Formula & Case & Theory & Remark & Result \\
\hline
Nb(110) on Li2O(111) (antifluorite structure) & - & r²SCAN+rVV10 & - & separation between the metal and substrate slabs 2.52 Å \\
P63/mmc GaS(0001) on I-42d CuInTe2(001) & - & r²SCAN+rVV10 with HSE06 band edges & - & barrier height for holes going from GaS to CuInTe2 -0.47 eV; barrier height for electrons going from CuInTe2 to GaS 0.98 eV \\
Pt(311)/GaN(10-10) interface with C on the N site & at a coverage of 2.02 × 10¹⁴ atoms cm⁻² & DFT (r2SCAN) & an idealized interface; this method failed its lab check on Si and Ge & electron Schottky barrier height 1.56 eV; φ_B,p 0.80 eV \\
Pb–ZnS(110) interface & - & DFT (r2SCAN) & - & interface energy per unit area 0.37 J/m² \\